{"formula": "ordered Ba0.5Sr0.5ZnO2", "sg": "Amm2, No. 38", "xc": "HSE06", "remark": "doubtful: the cell and its end members may not have kept one structure", "enthalpy of mixing ΔH_mix from the Cmcm end members BaZnO2 and SrZnO2 [meV per atom]": 9.736}